First-principles data

| Formula | System | Functional | Remark | Total energy relative to the perovskite end members (0.375 SrTiO3 + 0.625 SrHfO3) [meV per formula unit] |
|---|---|---|---|---|
| Hf-substituted perovskite SrTiO3 (5 Hf on Ti sites per 8 formula units) | one SQS supercell, lattice and ions fully relaxed | r2SCAN+rVV10 | not checked against measurements | 61.8 |